Simulation summary

At the r2SCAN+rVV10 level, a two-dimensional (2D) nanosheet of Sr₂SnI₆ in C2/m, No. 12 (2L) shows a calculated smallest direct gap of 2.925 eV.